crystal; symmetry; functional; result
RuSe2; Pa-3; DFT-r2SCAN; "modulus of elasticity in shear 103 GPa; Young modulus 252 GPa"
BaCaTa2O6; P4/mmm; DFT-r2SCAN; bulk modulus 199 GPa